At the r²SCAN+rVV10 level, ordered In0.25Al0.75As (No. 160) shows a total magnetic moment per atom of 0.00 Bohr magnetons per atom.